1. clean Si(111)-2×2 adatom surface, reaction AsH3(g) → AsH2* + H* (dissociative adsorption; AsH2 goes to the Si adatom and H to the Si rest atom) at an adatom and the nearest rest atom (bare Si and bare Si), cell cross-section 1.54 nm² parallel to the surface: HSE06-D3(BJ)//r2SCAN+rVV10 (remark: not checked against measurements) adsorption energy before reaction (negative if bound) -0.47 eV, overall reaction energy, from the separated reactants to the product -2.29 eV